First-principles data

- GaTi3N2 (space group No. 194): DFT-r2SCAN lattice mismatch strain on ZnO(0001) (best symmetry-preserving match) 6.5 %, minimal coincident interface area (MCIA) with ZnO(0001) at 2% tolerance 145 Å², in-plane strain for the best simple symmetry-conserving match to (0001)-oriented ZnO 7.9 %, misfit strain for the best simple lattice match to ZnO(0001) 7.9 %
- TlLu4N3 (space group No. 194): DFT-r2SCAN lattice mismatch strain on ZnO(0001) (best symmetry-preserving match) 4.5 %, minimal coincident interface area (MCIA) with ZnO(0001) at 2% tolerance 118 Å², in-plane strain for the best simple symmetry-conserving match to (0001)-oriented ZnO 4.5 %, misfit strain for the best simple lattice match to ZnO(0001) 4.5 %